Computed values

RPBE gives ScGa3In2N6 (space group Pm) a conduction-band effective mass of 0.26 m_e.
PBEsol gives a neutral Ga interstitial in Ga3Al2NP4 (space group Cm) (30-atom cell) a max. displacement of host atoms of 0.882 Å.
PBE predicts that a (100) film of ZrTiSi2 (about 8 Å thick (on the ordered crystal's own axes), with V for the outermost Ti) has a calculated band gap of 0.00 eV.
PBE gives the (10-10) surface of Pt2B (space group P63/mmc) (7.6 Å film) (remark: doubtful: the cells may differ in a second way, such as a distortion that only some of them made, so their differences needn't come from the stated change) an average nearest-neighbor distance of 2.139 Å, a z_max − z_min of the slab's atomic positions of 6.885 Å and a closest atom–atom distance of 2.089 Å.
r²SCAN+SOC predicts that Rb substituting for Ba in BaPtSi3 (space group I4mm) (1 in 5) has a mean density of states in a window of roughly ±0.4 eV centred on E_F of 0.320 states/eV per atom.
PET-OMat-S (machine-learned potential) predicts that Hf2ZrC2N (space group P2/m) has a polycrystalline transverse sound velocity of 3.968 km s⁻¹ and a Debye characteristic temperature from elastic data of 563.7 K.
LDA gives a sheet of Hf3Zr2S10 (space group C2/m) (2 layers) a calculated band gap of 1.01 eV.
PBE gives the MoCrAl(110) surface (space group I4mm) (6.6 Å thick film) (remark: doubtful) a work function φ of 4.79 eV.
GLLB-SC gives GeBiSbTe4 (space group P21/m) a conduction-band effective mass of 0.14 m_e.
PBEsol predicts that Ga3AsSb2 (space group P3m1) (remark: doubtful) has a mean density of states in a window of roughly ±0.2 eV centred on E_F of 0.031 states/eV per atom.
PBEsol predicts that PbCl2-type ytterbium(II) hydride (remark: 4f levels left out) has a calculated band gap of 2.54 eV.
SevenNet-0 (machine-learned potential) gives the tetragonal caesium superoxide(100) surface (space group I4/mmm) (6.7 Å thick film) a surface energy σ of 0.16 J m⁻².
PBEsol gives Au substituting for Zn in Cu4Zn (space group I4/m) (16.7% Au) a mean density of states in a window of roughly ±0.4 eV centred on E_F of 0.302 states/eV per atom.
r²SCAN gives a neutral silicon-on-magnesium antisite in BaMg2Zn2Si3 (space group P-4m2) (pure-element reservoirs, 32-atom supercell) (remark: doubtful: it includes the strain energy of another functional's geometry) a formation energy of 1.01 eV.
PBEsol predicts that the (110) surface of InN (space group F-43m) (8.8 Å film) has an ionization potential (IP) of 5.24 eV.
PBE gives a germanium-for-phosphorus substitution in Al4PAs2Sb (space group P3m1) (on 1 of 4 sublattice sites) a lattice parameter along the a axis of 4.083 Å, a c lattice constant of 13.61 Å, an average distance from the impurity site to the 4 nearest atoms of 2.461 Å and a relative change in mean atomic volume of 0.709 %.